Computed values

the Si(OH)2-Si + HO2⁻ reaction (aqueous Si-Si oxidation, Si(100) modeled as an edge of the H-terminated Si10 cage) (multistep oxidation in 1 M etchant with 3 extra explicit solvent waters) was studied in ωB97M-V/C-PCM//B3LYP-D4 (remark: this method missed its lab check), where its Gibbs energy barrier at 25 °C (largest rise from the reactants or any minimum reached first) equals 35.3 kJ/mol and its log10 of the Eyring rate per bond in s⁻¹ (25 °C, 1 mol/L of etchant) equals 6.6. Within LC-ωPBE-D3(BJ)/SMD//B3LYP-D4, HF2⁻-mediated Si–Ge bond scission in the SiGe model cluster Si(GeH3)(OH)2-GeH3 in water (no further explicit waters, etchant at 1 mol/L, associative path) (remark: this method missed its lab check; with so few waters the separated reactants lie too high, so the etchant seems too reactive; ωB97M-V's barriers for Ge and SiGe are far above those from measured etch rates) is found to have a Gibbs energy barrier at 25 °C (largest rise from the reactants or any minimum reached first) of 43.6 kJ/mol and a log10 of the Eyring rate per bond in s⁻¹ (25 °C, 1 mol/L of etchant) of 5.2.